Simulation summary

r²SCAN+rVV10 predicts that Pm-3m BaNbO3(110) on Cc BiScO3(010) (remark: this method failed a lab check: work of separation) has an ideal work of separation (W_sep) of 2.37 J m⁻².

r²SCAN+rVV10 predicts that P42/mnm GeO2(110)/P63/mmc MoS2(0001) has an ideal work of separation (W_sep) of 0.344 J m⁻², a shortest nearest-neighbor distance across the interface of 2.92 Å and a dipole potential step across the interface of -0.0817 eV.

r²SCAN+rVV10 gives P63/mmc VP(10-10) on F-43m ZnSe(110) (remark: this method failed a lab check: work of separation) an ideal work of separation (W_sep) of 0.563 J m⁻².

r²SCAN+rVV10 predicts that I4mm BaSrTi2O6(100) [perovskite (110)]/Fm-3m Mg2Si(110) has an ideal work of separation (W_sep) of 1.55 J m⁻², a shortest nearest-neighbor distance across the interface of 1.93 Å and a dipole potential step across the interface of -0.278 eV.

r²SCAN+rVV10 predicts that P63/mcm Zr5Al3C(0001)/P-6m2 MoP(0001) has an ideal work of separation (W_sep) of 4.43 J m⁻², a shortest nearest-neighbor distance across the interface of 2.66 Å and a ΔΦ (film relative to the substrate) of -0.0191 eV.

r²SCAN+rVV10 predicts that P63/mmc Re(0001)/Fd-3m Gd2Ti2O7(110) (remark: this method failed a lab check: work of separation) has an ideal work of separation (W_sep) of 1.10 J m⁻².

r²SCAN+rVV10 gives P-3m1 HfS2(0001) on P-62m CaAgAs(0001) an ideal work of separation (W_sep) of 0.743 J m⁻², a shortest nearest-neighbor distance across the interface of 2.79 Å and a dipole potential step across the interface of 2.67 eV.

r²SCAN+rVV10 predicts that I-4 Cu2ZnGeTe4(001)/Fm-3m PbS(100) has an ideal work of separation (W_sep) of 0.613 J m⁻² and a shortest nearest-neighbor distance across the interface of 2.33 Å.

r²SCAN+rVV10 gives R-3m Sr3P2O8(01-12) on Ibam Ba2ZnSb2(110), fit 2 an ideal work of separation (W_sep) of 0.604 J m⁻², a shortest nearest-neighbor distance across the interface of 2.53 Å and a dipole potential step across the interface of -0.133 eV.

r²SCAN+rVV10 gives P63/mmc Hf(0001)/Pm-3m LaMg(111) an ideal work of separation (W_sep) of 2.40 J m⁻², a shortest nearest-neighbor distance across the interface of 3.11 Å and a ΔΦ (film relative to the substrate) of 2.06 eV.

r²SCAN+rVV10 gives Pm-3m SrTiO3(110)/Fm-3m PbTe(110) an ideal work of separation (W_sep) of 0.421 J m⁻², a shortest nearest-neighbor distance across the interface of 2.46 Å and a dipole potential step across the interface of 0.00354 eV.

r²SCAN+rVV10 gives P63/mcm Hf5Al3N(10-10) on P63/mmc Cr2AlC(0001) an ideal work of separation (W_sep) of 4.34 J m⁻², a shortest nearest-neighbor distance across the interface of 2.33 Å and a ΔΦ (film relative to the substrate) of -0.0237 eV.

r²SCAN+rVV10 predicts that Fm-3m Pt(100)/I-4 Zr3Te(110), fit 2 has an ideal work of separation (W_sep) of 6.20 J m⁻², a shortest nearest-neighbor distance across the interface of 2.46 Å and a ΔΦ (film relative to the substrate) of 2.29 eV.

r²SCAN+rVV10 predicts that R-3 CaPtF6(01-12)/C2/m MnPS3(001) has an ideal work of separation (W_sep) of 0.188 J m⁻², a shortest nearest-neighbor distance across the interface of 2.82 Å and a dipole potential step across the interface of 0.109 eV.

r²SCAN+rVV10 predicts that I4/mmm Th2N2Te(102)/Fm-3m NaCl(100) has an ideal work of separation (W_sep) of 0.665 J m⁻², a shortest nearest-neighbor distance across the interface of 2.42 Å and a dipole potential step across the interface of 0.437 eV.

r²SCAN+rVV10 predicts that F-43m ZnSe(100)/Cmcm BaZnOS(010) has an ideal work of separation (W_sep) of 0.548 J m⁻², a shortest nearest-neighbor distance across the interface of 2.36 Å and a dipole potential step across the interface of 0.810 eV.

r²SCAN+rVV10 predicts that P42/mmc PtS(110)/Fd-3m Si(100), fit 2 has an ideal work of separation (W_sep) of 2.15 J m⁻², a shortest nearest-neighbor distance across the interface of 2.21 Å and a dipole potential step across the interface of 0.395 eV.

r²SCAN+rVV10 gives Im-3m Na(110)/I41/amd ScVO4(100) (remark: this method failed a lab check: work of separation) an ideal work of separation (W_sep) of 1.04 J m⁻².

r²SCAN+rVV10 gives Pnma Cr3C(010)/F-43m AlAs(110) (remark: this method failed a lab check: work of separation) an ideal work of separation (W_sep) of 3.26 J m⁻².

r²SCAN+rVV10 predicts that Fm-3m ScSe(100) on P63/mmc ZrNi3(0001) has an ideal work of separation (W_sep) of 1.91 J m⁻², a shortest nearest-neighbor distance across the interface of 2.43 Å and a ΔΦ (film relative to the substrate) of -1.57 eV.

r²SCAN+rVV10 gives P6222 TaGe2(0001)/Pmmn Cu3Al(001) an ideal work of separation (W_sep) of 3.24 J m⁻², a shortest nearest-neighbor distance across the interface of 2.39 Å and a ΔΦ (film relative to the substrate) of -0.306 eV.

r²SCAN+rVV10 gives I-43m Li3NbO4(100)/Fm-3m BaO(100) an ideal work of separation (W_sep) of 0.932 J m⁻², a shortest nearest-neighbor distance across the interface of 1.94 Å and a dipole potential step across the interface of 2.07 eV.

r²SCAN+rVV10 gives Pbca HfO2(010)/Fm-3m Li2Se(111) an ideal work of separation (W_sep) of 0.926 J m⁻², a shortest nearest-neighbor distance across the interface of 1.83 Å and a dipole potential step across the interface of 1.01 eV.

r²SCAN+rVV10 predicts that Im-3m Na(100)/Pm-3m Ti3AlN(100), fit 2 has an ideal work of separation (W_sep) of 0.914 J m⁻², a shortest nearest-neighbor distance across the interface of 3.10 Å and a ΔΦ (film relative to the substrate) of -1.45 eV.